Calculated properties

formula  case  theory  remark  result
clean Si₀.₅Ge₀.₅(100)-p(2×2) with buckled dimers  Cl atom (in Cl3Ti; bonded to Ti) of reacted TiCl4 (split into Cl3Ti (on Ge and Si) and Cl (on Si)), at a coverage of 0.82/nm²  r²SCAN+rVV10  one random arrangement of the alloy; other products may be lower  d(Cl–Ti) 2.20 Å; z coordinate relative to the highest non-hydrogen atom of the slab without adsorbate 3.4 Å
bare (001) surface of monoclinic HfO₂  Cl atom (bonded to Ti, and to Hf of the surface) of intact adsorbed TiCl4, at a coverage of 0.95/nm²  r²SCAN+rVV10  the surface is metastable, as it has a lower form; at best metastable, as a reacted form is lower  d(Cl–Ti) 2.38 Å; adsorbate–surface Cl–Hf bond length 2.64 Å; z coordinate relative to the highest non-hydrogen atom of the slab without adsorbate 1.4 Å